DFT results

formula & symmetry & method & Sommerfeld coefficient γ in r2SCAN [mJ/(mol K²)] \\
\hline
Al$_{4}$C$_{6}$Hf$_{3}$ & R$\bar{3}$m & r2SCAN with the coupling to phonons & 5.59 \\